DFT results

- NbO<sub>6</sub>Sr<sub>2</sub>Zr (P4/mmm): r²SCAN E<sub>f</sub> -3.3 eV atom⁻¹
- ordered W<sub>0.5</sub>Mo<sub>0.5</sub>Se<sub>2</sub> (Pmma), biaxial ε<sub>∥</sub> = -1%, (100) plane: PBE+D3(BJ) largest W–ligand distance in the first coordination shell 2.526 Å, lattice strain Δd/d<sub>0</sub> of the (100) planes 0.408 %
- AuZr2 (I4/mmm), on the lattice of CuZr2: r²SCAN (remark: doubtful) density of states N(E) averaged over approximately E<sub>F</sub> ± 0.2 eV 0.420 states/eV per atom
- Fe<sub>2</sub>O<sub>14</sub>P<sub>4</sub>Sr (P-1), alternating spin-up and spin-down (001) planes: SCAN net spin moment 0.0 μB/atom
- ordered NiPtGe<sub>0.5</sub>Si<sub>1.5</sub> (Pm): PBEsol lattice constant a 5.873 Å, cell length b 3.497 Å, length of lattice vector c 10.70 Å, density 10.04 g/cm3, average nearest-neighbor distance ⟨d<sub>NN</sub>⟩ 2.352 Å, ∠(a, c) of the conventional cell 90.05 degrees
- AuCTi<sub>3</sub> (Pm-3m): PBE ν<sub>VRH</sub> 0.233, speed of sound (longitudinal, polycrystalline) 6.315 km/s, transverse elastic wave velocity in the polycrystal 3.726 km/s, Debye temperature from elastic constants 502.7 K
- ordered Hg<sub>0.5</sub>Zn<sub>0.5</sub>Te (P-4m2): PBEsol (remark: without LO-TO splitting) highest Γ-point phonon frequency 174 cm⁻¹
- B2 AgLi: r²SCAN (remark: doubtful) average Fermi velocity 9.296 10⁵ m/s